La2CoHfO6 (P21/c) | r²SCAN+U | formation energy per atom: -3.36 eV per atom